Simulation summary

Rh2NiGa3 (#123), Al_{Ga} (14-fold site), sublattice concentration 1/12
functional: HSE
near-Fermi-level density of states (DOS, window half-width ≈ 0.4 eV): 0.289 states/eV per atom